First-principles data

With r²SCAN, we obtain for an O atom (bonded to 2 In and 1 Zn; 3.46 Å from the defect) at an O vacancy holding one H (charge -1; as H on metal; the missing O was bonded to 2 In and 1 Ga; nearest metals Ga at 1.5 Å, In at 1.7 Å, In at 2.3 Å, Ga at 3.8 Å and In at 3.9 Å) in amorphous InGaZnO_x (In/Ga/Zn molar ratio 2/1/1) (remark: not checked against measurements; a learned potential made the glass; metals trap two of the electrons, and in HSE06 such forms are almost never as stable as charge +1; without the cell's charged background, about 0.2 eV higher per unit of positive charge; with the core hole its sign may differ) an initial-state oxygen 1s core-electron binding energy minus its mean value in the film without defects of -0.29 eV and an initial-state oxygen 1s core-electron binding energy minus that of the same atom without the defect of 0.05 eV.
With r²SCAN, we obtain for an O atom (bonded to 2 In and 1 Ga; 3.08 Å from the defect) at an O vacancy (charge +2; the missing O was bonded to 1 In, 1 Ga and 2 Zn; nearest metals In at 2.4 Å, Zn at 2.4 Å, Ga at 2.6 Å, Zn at 3.0 Å and Zn at 3.2 Å) in a-InGaZnO<sub>4</sub> (cooling rate 270 K/ps) (remark: not checked against measurements; a learned potential made the glass; without the cell's charged background, about 0.2 eV higher per unit of positive charge; with the core hole its sign may differ) an initial-state oxygen 1s core-electron binding energy minus its mean value in the film without defects of -0.19 eV and an initial-state oxygen 1s core-electron binding energy minus that of the same atom without the defect of 0.06 eV.
With r²SCAN, we obtain for an O atom (bonded to 3 In and 1 Zn; 3.83 Å from the defect) at an O vacancy holding two H (charge +2; as one H on metal and a hydroxyl; the missing O was bonded to 2 In, 1 Ga and 1 Zn; nearest metals In at 1.6 Å, Ga at 2.4 Å, In at 2.5 Å, Zn at 2.8 Å and In at 3.7 Å) in amorphous In-Ga-Zn oxide (In:Ga:Zn = 4:1:1) (remark: not checked against measurements; a learned potential made the glass; without the cell's charged background, about 0.2 eV higher per unit of positive charge; with the core hole its sign may differ) an initial-state oxygen 1s core-electron binding energy minus its mean value in the film without defects of 0.08 eV and an initial-state oxygen 1s core-electron binding energy minus that of the same atom without the defect of 0.00 eV.
Calculations on an O atom (bonded to 1 In, 1 Ga and 1 Zn; 3.74 Å from the defect) at interstitial H (charge -1; as a hydroxyl; nearest metals Ga at 2.3 Å, Zn at 2.4 Å, Zn at 2.5 Å, Ga at 2.6 Å and In at 2.8 Å) in amorphous InGaZnO_x (In/Ga/Zn molar ratio 1/1/2) with r²SCAN (remark: not checked against measurements; a learned potential made the glass; metals trap two of the electrons, and in HSE06 such forms are almost never as stable as charge +1; includes a lasting rearrangement of the glass; without the cell's charged background, about 0.2 eV higher per unit of positive charge; with the core hole its sign may differ) yield an initial-state oxygen 1s core-electron binding energy minus its mean value in the film without defects of 0.21 eV and an initial-state oxygen 1s core-electron binding energy minus that of the same atom without the defect of 0.10 eV.
Calculations on an O atom (bonded to 4 Zn; 3.73 Å from the defect) at interstitial H (charge +1; as a hydroxyl; nearest metals Ga at 2.4 Å, Zn at 2.5 Å, Zn at 2.5 Å, Zn at 2.6 Å and Zn at 2.8 Å) in amorphous Ga-Zn oxide (Ga:Zn = 1:2) with r²SCAN (remark: not checked against measurements; a learned potential made the glass; includes a lasting rearrangement of the glass; without the cell's charged background, about 0.2 eV higher per unit of positive charge; with the core hole its sign may differ) yield an initial-state oxygen 1s core-electron binding energy minus its mean value in the film without defects of 0.02 eV and an initial-state oxygen 1s core-electron binding energy minus that of the same atom without the defect of 0.08 eV.
Calculations on an O atom (bonded to 4 In; 2.72 Å from the defect) at an O vacancy (charge +2; the missing O was bonded to 4 In; nearest metals In at 2.3 Å, In at 2.5 Å, In at 2.5 Å, In at 2.6 Å and In at 3.1 Å) in glassy In<sub>2</sub>O<sub>3</sub> with r²SCAN (remark: not checked against measurements; a learned potential made the glass; without the cell's charged background, about 0.2 eV higher per unit of positive charge; with the core hole its sign may differ) yield an initial-state oxygen 1s core-electron binding energy minus its mean value in the film without defects of 0.47 eV and an initial-state oxygen 1s core-electron binding energy minus that of the same atom without the defect of 0.40 eV.
Calculations on an O atom (bonded to 2 In and 1 Zn; to 2 In and 2 Zn without the defect; 3.78 Å from the defect) at interstitial H (charge +1; as a hydroxyl; nearest metals Zn at 2.5 Å, Zn at 2.5 Å, Zn at 2.5 Å, In at 2.6 Å and In at 2.7 Å) in amorphous In-Ga-Zn oxide (In:Ga:Zn = 2:1:2) with r²SCAN (remark: not checked against measurements; a learned potential made the glass; the structure isn't a minimum in HSE06; without the cell's charged background, about 0.2 eV higher per unit of positive charge; with the core hole its sign may differ) yield an initial-state oxygen 1s core-electron binding energy minus its mean value in the film without defects of -0.47 eV and an initial-state oxygen 1s core-electron binding energy minus that of the same atom without the defect of -0.63 eV.
Calculations on an O atom (neighbours Ga at 1.85 Å (which has 4 O), Ga at 1.86 Å (4 O), Ga at 1.93 Å (3 O); 3.13 Å from the defect) at an O vacancy (charge 0; the missing O was bonded to 3 Ga; nearest metals Ga at 1.4 Å, Ga at 1.6 Å, Ga at 2.3 Å, Ga at 3.4 Å and Zn at 3.4 Å) in amorphous Ga-Zn mixed oxide with a molar Ga-to-Zn ratio of 2:1 with r²SCAN (remark: not checked against measurements; a learned potential made the glass; with the core hole its sign may differ) yield an initial-state oxygen 1s core-electron binding energy minus its mean value in the film without defects of 0.25 eV and an initial-state oxygen 1s core-electron binding energy minus that of the same atom without the defect of -0.32 eV.